formula	symmetry	functional	result
Mg2MnReO6	R3, rhombohedral	r2SCAN meta-GGA	formation energy -2.27 eV per atom
Na4Cu10S9	P3m1	r2SCAN meta-GGA	formation energy -0.55 eV per atom
GdFeO3-type SmTiO3	-	r2SCAN fit to orders	magnon bandwidth by the fit to orders 154 meV; Curie-Weiss temperature by the fit to orders 156 K; spin-wave stiffness by the fit to orders 205 meV Å²
YPt4Al4	P63/mmc, hexagonal	r2SCAN meta-GGA	density 10.50 g/cm³; energy above competing phases 30 meV/atom; cohesive energy 5.73 eV/atom; states at Fermi level 0.34 per eV per atom